According to PBEsol, TiCoAl in I4mm (-0.5% uniaxial strain along [001]) has an ab-plane electron-phonon resistivity at 300 K of 44.55 μΩ-cm, a phonon-limited resistivity along the c axis at 300 K of 33.03 μΩ-cm, an electron-phonon coupling strength λ of 0.479 and a 300 K electron mean free path of 3.705 nm.

At the r2SCAN level, Ti2ZrMoN4 in P-6m2 (remark: doubtful) shows an ab-plane electron-phonon resistivity at 300 K of 124.8 μΩ-cm, a phonon-limited resistivity along the c axis at 300 K of 350.7 μΩ-cm, an electron-phonon coupling strength λ of 0.958 and a 300 K electron mean free path of 1.257 nm.

According to PBEsol, NbIrNiZn in I-4m2 (remark: doubtful) has an ab-plane electron-phonon resistivity at 300 K of 41.32 μΩ-cm, a phonon-limited resistivity along the c axis at 300 K of 82.11 μΩ-cm, an electron-phonon coupling strength λ of 0.128 and a 300 K electron mean free path of 21.83 nm.

According to r2SCAN, Ru2Cu in I4/mmm (on the lattice of Ru2Pt) has an ab-plane electron-phonon resistivity at 300 K of 8.961 μΩ-cm, a phonon-limited resistivity along the c axis at 300 K of 15.61 μΩ-cm and a 300 K electron mean free path of 6.596 nm.

At the r2SCAN level, ScIr2Al3 in P6/mmm (on the lattice of YIr2Al3) shows an ab-plane electron-phonon resistivity at 300 K of 59.34 μΩ-cm, a phonon-limited resistivity along the c axis at 300 K of 15.56 μΩ-cm, an electron-phonon coupling strength λ of 0.893 and a 300 K electron mean free path of 4.952 nm.

According to PBEsol, B11 TiAu has an ab-plane electron-phonon resistivity at 300 K of 12.46 μΩ-cm, a phonon-limited resistivity along the c axis at 300 K of 29.66 μΩ-cm, an electron-phonon coupling strength λ of 0.228 and a 300 K electron mean free path of 9.159 nm.

At the r2SCAN level, La2GaNiB2N2 in P-4m2 shows an ab-plane electron-phonon resistivity at 300 K of 20.99 μΩ-cm, a phonon-limited resistivity along the c axis at 300 K of 65.19 μΩ-cm, an electron-phonon coupling strength λ of 0.512 and a 300 K electron mean free path of 5.635 nm.

According to r2SCAN, SrMgCuGa in R3m has an ab-plane electron-phonon resistivity at 300 K of 18.28 μΩ-cm, a phonon-limited resistivity along the c axis at 300 K of 61.67 μΩ-cm, an electron-phonon coupling strength λ of 0.476 and a 300 K electron mean free path of 6.800 nm.

According to r2SCAN, PtCdAgZn in P4mm (on the lattice of PtAuAgZn) has an ab-plane electron-phonon resistivity at 300 K of 6.132 μΩ-cm, a phonon-limited resistivity along the c axis at 300 K of 6.185 μΩ-cm, an electron-phonon coupling strength λ of 0.264 and a 300 K electron mean free path of 18.80 nm.

According to PBEsol, WNb in P4_2/mmc has an ab-plane electron-phonon resistivity at 300 K of 50.44 μΩ-cm, a phonon-limited resistivity along the c axis at 300 K of 61.16 μΩ-cm, an electron-phonon coupling strength λ of 0.611 and a 300 K electron mean free path of 2.495 nm.

According to PBEsol, Ti2Si in I4/mcm has an ab-plane electron-phonon resistivity at 300 K of 33.67 μΩ-cm, a phonon-limited resistivity along the c axis at 300 K of 18.09 μΩ-cm, an electron-phonon coupling strength λ of 0.227 and a 300 K electron mean free path of 8.170 nm.

At the r2SCAN level, Ta3Nb2Ag in P4/mmm shows an ab-plane electron-phonon resistivity at 300 K of 28.51 μΩ-cm, a phonon-limited resistivity along the c axis at 300 K of 61.64 μΩ-cm, an electron-phonon coupling strength λ of 0.873 and a 300 K electron mean free path of 3.111 nm.

At the PBEsol level, YTaN2 in P63/mmc (on the lattice of ScTaN2) (remark: doubtful) shows an ab-plane electron-phonon resistivity at 300 K of 20.61 μΩ-cm, a phonon-limited resistivity along the c axis at 300 K of 18.30 μΩ-cm, an electron-phonon coupling strength λ of 0.052 and a 300 K electron mean free path of 68.31 nm.

According to PBEsol, PdNiAgIn2 in P3m1 (at 8 GPa) has an ab-plane electron-phonon resistivity at 300 K of 7.465 μΩ-cm, a phonon-limited resistivity along the c axis at 300 K of 13.77 μΩ-cm, an electron-phonon coupling strength λ of 0.336 and a 300 K electron mean free path of 11.21 nm.

According to PBEsol, CaPdTe in P-6m2 (on the lattice of SrPdTe) has an ab-plane electron-phonon resistivity at 300 K of 104.7 μΩ-cm, a phonon-limited resistivity along the c axis at 300 K of 113.0 μΩ-cm, an electron-phonon coupling strength λ of 0.428 and a 300 K electron mean free path of 5.115 nm.

At the r2SCAN level, hcp Zn in P6_3/mmc (started as Cmcm) shows an ab-plane electron-phonon resistivity at 300 K of 5.923 μΩ-cm, a phonon-limited resistivity along the c axis at 300 K of 6.967 μΩ-cm, an electron-phonon coupling strength λ of 0.461 and a 300 K electron mean free path of 16.38 nm. In the lab, it shows a resistivity of 5.91 μΩ cm (in the basal plane, 298 K), a resistivity of 6.06 μΩ cm (hcp, single crystal, along c, 293 K) and an electron–phonon coupling constant of 0.38 (hcp).